DFT results

At the PET-OMat-S (machine-learned potential) level, Mo₅WRu₄ (P4/mmm) (remark: without LO-TO splitting) shows a highest optical phonon frequency at Γ of 217 1/cm.

According to DFT (PBEsol), TiZnCd₂ (P4/mmm) (remark: without LO-TO splitting) has a highest optical phonon frequency at Γ of 232 1/cm.

According to DFT (PBEsol), In3S4 (Cmmm) (remark: without LO-TO splitting) has a highest optical phonon frequency at Γ of 282 1/cm.

At the rev-vdW-DF2 level, Nb2SSeTe2 (P3m1) (remark: without LO-TO splitting) shows a highest optical phonon frequency at Γ of 319 1/cm.

At the optPBE-vdW level, cadmium germanium nitride (R3̄m) (remark: without LO-TO splitting) shows a highest optical phonon frequency at Γ of 855 1/cm.

At the hybrid DFT (HSE06) level, MoAl₈ (I4/mmm) (remark: without LO-TO splitting) shows a highest optical phonon frequency at Γ of 341 1/cm.

According to CHGNet 0.3.0 (machine-learned potential), Cu₂VAlO₄ (P3̄m1) (remark: without LO-TO splitting) has a highest optical phonon frequency at Γ of 665 1/cm.

At the MACE-MPA-0 (machine-learned potential) level, V₅Ru₂Fe (I4/mmm) (remark: without LO-TO splitting) shows a highest optical phonon frequency at Γ of 302 1/cm.

At the DFT (PBEsol) level, PdPtSi₂ (P4mm) (remark: without LO-TO splitting) shows a highest optical phonon frequency at Γ of 374 1/cm.

According to MACE-MPA-0 (machine-learned potential), Ni₄Au₃In₃ (P2/m) (remark: without LO-TO splitting) has a highest optical phonon frequency at Γ of 195 1/cm.

According to SevenNet-0 (machine-learned potential), CrTiTaC3 (Imm2) (remark: without LO-TO splitting) has a highest optical phonon frequency at Γ of 577 1/cm.

At the DFT (r2SCAN) level, UNi₄Al (F4̄3m) ((001) in-plane biaxial strain of +3%, no out-of-plane cell relaxation) (remark: without LO-TO splitting) shows a highest optical phonon frequency at Γ of 333 1/cm.

According to PET-OMat-S (machine-learned potential), MnVPt6Ni (Fmm2) (remark: without LO-TO splitting) has a highest optical phonon frequency at Γ of 256 1/cm.

According to HSE06+D3, tetradecafluoropentacene (C2/m) (pressure: 2 GPa) (remark: without LO-TO splitting) has a highest optical phonon frequency at Γ of 2366 1/cm.

According to HSE06+D3(BJ), C6H8N2O2 (P21/c) (remark: without LO-TO splitting) has a highest optical phonon frequency at Γ of 3219 1/cm.

At the DFT (PBEsol) level, Y₃ScGa₄O₁₂ (Pm) (remark: without LO-TO splitting) shows a highest optical phonon frequency at Γ of 657 1/cm.

At the MACE-MPA-0 (machine-learned potential) level, YFO (Imma) (remark: without LO-TO splitting) shows a highest optical phonon frequency at Γ of 604 1/cm.

At the hybrid DFT (HSE06) level, C₄H₁₂Cl₂CoN₂₀ (P4nc) (pressure: 8 GPa) (remark: without LO-TO splitting) shows a highest optical phonon frequency at Γ of 3641 1/cm.

According to PET-MAD-S 1.6 (machine-learned potential), Y₃GaAl₃P₇ (R3m) (remark: without LO-TO splitting) has a highest optical phonon frequency at Γ of 450 1/cm.

According to DFT (r2SCAN), CaSnS₂ (P4/mmm) (remark: without LO-TO splitting) has a highest optical phonon frequency at Γ of 229 1/cm.

At the DFT (PBEsol) level, KIrSe₂ (R3̄m) (remark: without LO-TO splitting) shows a highest optical phonon frequency at Γ of 220 1/cm.

At the PET-OMat-S (machine-learned potential) level, AgCu2Sn5 (Cm) (remark: doubtful: it relaxed to a cell whose proportions differ from the given one's by over 8%; without LO-TO splitting) shows a highest optical phonon frequency at Γ of 184 1/cm.

At the PET-OMat-S (machine-learned potential) level, Mg4NiRhFe2Sb4 (I222) (remark: without LO-TO splitting) shows a highest optical phonon frequency at Γ of 258 1/cm.

At the PET-OMat-S (machine-learned potential) level, NiAu2CuIn2 (P3m1) (remark: without LO-TO splitting) shows a highest optical phonon frequency at Γ of 162 1/cm.